Simulation summary

Q: What does r²SCAN give for hexagonal PdLaAs (P-6m2)?
A: The electronic DOS at the Fermi energy is 0.26 per eV per atom.

Q: What does r²SCAN give for cubic AlPu3 (Pm-3m)?
A: The electronic DOS at the Fermi energy is 0.66 per eV per atom.

Q: What does r²SCAN give for tetragonal GaRuNiV (I-4m2)?
A: The electronic DOS at the Fermi energy is 0.36 per eV per atom.

Q: What does r²SCAN give for rhombohedral ZnPt4MgSc2 (R-3m)?
A: The electronic DOS at the Fermi energy is 0.45 per eV per atom.

Q: What does r²SCAN give for tetragonal CuRu4Ti5 (P4/mmm)?
A: The electronic DOS at the Fermi energy is 0.53 per eV per atom.

Task: estimate the r²SCAN result for monoclinic Zn4Ba3Si2 (C2/m).
Answer: electronic DOS at the Fermi energy 0.49 per eV per atom

Task: estimate the r²SCAN result for cubic Au4Si (Im-3m).
Answer: electronic DOS at the Fermi energy 0.077 per eV per atom

Q: What does r2SCAN+rVV10 give for rhombohedral Nd7AsBr12 (R-3)?
A: The electronic DOS at the Fermi energy is 0.17 per eV per atom.

Task: estimate the r²SCAN result for cubic Co3NiSe4 (P-43m).
Answer: electronic DOS at the Fermi energy 0.33 per eV per atom

Q: What does r2SCAN+U give for trigonal Fe2BiBa3O9 (P-3m1)?
A: The electronic DOS at the Fermi energy is 0.072 per eV per atom.

Q: What does r²SCAN give for La3Pt4Au2 (C2/m)?
A: The electronic DOS at the Fermi energy is 0.44 per eV per atom.

Task: estimate the r²SCAN result for monoclinic Al3Ru2La2 (C2/m).
Answer: electronic DOS at the Fermi energy 0.55 per eV per atom